Within transition-state theory on rev-vdW-DF2//r2SCAN+rVV10 (no better than guessing on published processes), the initial uptake of dichlorobis(cyclopentadienyl)hafnium with no inhibitor on MoO3 (amorphous, OH: 4.1 nm⁻², Mo native oxide model) vs SiO2 (amorphous, OH: 4.1 nm⁻²) (at 10 Pa precursor) (remark: this method missed its lab check on sticking probabilities; first steps on ideal surfaces, not a film's selectivity; one patch of a glass that a learned potential made; the reference surface relaxed to a lower form; the slab has a lower form; this approach missed its lab check on selectivity; uptake on SiO2 may be too low; uptake on oxidised Mo is rough) is found to have an orders of magnitude in uptake-rate ratio, oxidized Mo over SiO2, at 150 °C of 3.9, an orders of magnitude in uptake-rate ratio, oxidized Mo over SiO2, at 250 °C of 4.5 and an orders of magnitude in uptake-rate ratio, oxidized Mo over SiO2, at 350 °C of 4.9.